[DFT-r2SCAN] ordered Rb0.4Li0.6F (Ibam, no. 72): mean Bader charge (Rb) = 0.89 e, mean Bader charge (Li) = 0.91 e, mean Bader charge (F) = -0.90 e